crystal & system & method & remark & integrated s spin density within the atom's PAW sphere [electrons] & p-orbital spin population in the atom's PAW sphere [electrons] \\
\hline
low-density non-crystalline InGaZnO$_{4}$ (mass density 4.75 g/cm³) & O atom (neighbours Ga at 1.84 Å (which has 4 O), Zn at 1.88 Å (3 O), In at 2.12 Å (5 O); 2.65 Å from the defect) at interstitial H (charge 0; as H on metal; nearest metals Zn at 1.6 Å, Ga at 3.5 Å, Ga at 4.1 Å, Ga at 4.2 Å and In at 4.4 Å) & LAK on r2SCAN geometries & a learned potential made the glass; this form is never the stable one in HSE06 & 0.006 & 0.154 \\